Simulation summary

Formula	Symmetry	Method	Remark	Formation energy [eV/atom]
rhombohedral HfInAlMgO6	R3	MACE-MPA-0 (machine-learned potential)	-	-2.8
trigonal Ca2SbI	P3m1	DFT-LDA	-	-1.4
Ca3Cu2Hg2P4	P-3m1	DFT (PBEsol)	-	-0.6
rhombohedral Sn2STe	R-3m	RPA@r2SCAN	-	-0.4
tetragonal Al5Ni2Zr	I4/mmm	WC	doubtful: it includes the strain energy of another functional's geometry	-0.6
hexagonal SnNb3O6	P6322	r2SCAN meta-GGA	-	-2.4
monoclinic Sn3Zn3Se4Te2	C2/m	HSE06 hybrid DFT	doubtful: it includes the strain energy of another functional's geometry	-0.3
tetragonal Zn3CdTe4	P-4m2	MACE-MPA-0 (machine-learned potential)	-	-0.5
tetragonal HfCaN2	P4/nmm	MACE-MPA-0 (machine-learned potential)	-	-1.5
monoclinic Pd4NiSe	C2/m	r2SCAN meta-GGA	-	0.0
μ-phase Fe6Ta7	-	PET-OMat-S (machine-learned potential)	-	-0.2
hexagonal SnPt2	P63/mmc	DFT (PBEsol)	-	-0.3